hexagonal palladium cobalt germanide (PdCoGe) (P6̄2m, no. 189), iron substitutional on cobalt (Fe_Co), 1/9 substitution by PET-OMat-S (machine-learned potential) (remark: not the ground state) -> substitutional energy -0.13 eV
rhombohedral Bi (R-3m), Sb substituting for Bi, 1 in 32 by HSE06 -> substitutional energy 0.01 eV
Fe2CoNi5 (Pbam) by r2SCAN -> lattice parameter along the a axis 4.980 Å, lattice constant b 9.971 Å, c-axis length 3.495 Å
tetragonal intermetallic ZrIn₃(1 0 0) surface (I4/mmm, no. 139), 10.6-Å-thick slab by r2SCAN -> γ_surf 1.22 J/m^2
Mg2Au9Zn (P4/mmm), Hg substituting for Au (site 1 of 4), 1 in 18 by PBEsol -> substitutional energy 0.40 eV
hexagonal intermetallic MoPt₃Ni₃ (P6₃/m, no. 176) by HSE12s -> calculated E_gap 0.00 eV
monoclinic titanium niobium silicide (TiNbSi₄) (C2/m, no. 12), (1 0 0) surface, 20.4-Å-thick slab by HSE06 -> work function φ 4.28 eV
rhombohedral Al1 As6 In6 Sb1 (R3m, no. 160), neutral hydrogen interstitial (Hᵢ), supercell size: 42 atoms, reference: pure elements by r2SCAN -> formation energy 1.01 eV
β-Y₂Si₂O₇ (C2/m, no. 12), molybdenum substitutional on yttrium (Mo_Y), 1/6 substitution by HSE06 -> lattice parameter along the a axis 6.811 Å, lattice constant b 8.901 Å, c-axis length 4.716 Å, mean dopant–neighbour distance over the 6 closest atoms 2.138 Å, relative change in mean atomic volume -2.188 %
orthorhombic indium gallium aluminum nitride (InGa₂Al₅N₈) (Pmm2, no. 25), neutral nitrogen vacancy defect (Vac_N) (site 2 of 6), supercell size: 32 atoms, reference: pure elements by HSE06 (remark: doubtful: it includes the strain energy of another functional's geometry) -> formation energy 4.65 eV
trigonal cesium manganese bismuth chloride (CsMnBiCl₆) (P312, no. 149) by PBEsol -> bulk modulus K 15 GPa
chalcopyrite GaAlAs2 (I-42d), (110) surface, 10.0 Å film by LDA (remark: doubtful: it includes the strain energy of another functional's geometry) -> γ_surf 0.90 J/m^2
Y4ScSe7 (Cm) by r2SCAN -> electronic density of states near the Fermi level (within about 0.4 eV) 0.220 states/eV per atom
cubic intermetallic ZrFe₂Sn (Fm3̄m, no. 225) by PBEsol+DMFT -> largest long-lived d-shell local moment in the paramagnetic state 0.214 μB, maximum equal-time d-shell moment 1.704 μB, quasiparticle mass enhancement 1.591
orthorhombic intermetallic LaScNi₁₀ (Pmmm, no. 47), neutral antisite lanthanum on the nickel sublattice (La_Ni) (site 1 of 5), supercell size: 24 atoms, reference: pure elements by PBEsol -> formation energy 1.45 eV
orthorhombic Cu1 P1 S1 (Pnma, no. 62), tellurium substitutional on phosphorus (Te_P), 1/8 substitution by LDA (remark: doubtful: it includes the strain energy of another functional's geometry) -> substitutional energy 1.53 eV
monoclinic As1 Pt1 Sb1(0 0 1) surface (P2₁/c, no. 14), 6.3-Å-thick slab by r2SCAN -> work function φ 4.97 eV
rhombohedral Na6 P2 Sb1 Se7 (R3m, no. 160), well-separated dopants by HSE12s (remark: doubtful: it includes the strain energy of another functional's geometry) -> pair binding energy (negative = bound) -0.175 eV
TiTa6W (Pm-3) by HSEsol -> electronic density of states near the Fermi level (within about 0.4 eV) 0.646 states/eV per atom
rhombohedral barium strontium telluride (BaSrTe₂) (R3m, no. 160) by PBEsol -> lowest ω_opt(Γ) (< 0 if imaginary) 74.98 cm^-1
cubic Co1 Cu3 Mo4 Nb4 Ti4 (P4̄3m, no. 215) by HSE06 (remark: doubtful: it includes the strain energy of another functional's geometry) -> formation enthalpy -0.03 eV per atom
monoclinic F5 O1 Sn2 (C2/m, no. 12), sulfur substitutional on oxygen (S_O), 1/4 substitution by r2SCAN -> lattice parameter along the a axis 9.306 Å, lattice constant b 6.907 Å, c-axis length 8.418 Å, mean dopant–neighbour distance over the 3 closest atoms 2.420 Å, relative change in mean atomic volume 4.729 %
orthorhombic intermetallic RuIrCo₃(0 1 0) surface (Imm2, no. 44), 5.3-Å-thick slab by SevenNet-0 (machine-learned potential) -> γ_surf 2.59 J/m^2
orthorhombic barium yttrium palladium antimonide (Ba₂YPd₃Sb₄) (C222, no. 21), lead substitutional on antimony (Pb_Sb) (site 2 of 3), 1/12 substitution by HSE06 -> substitutional energy 0.58 eV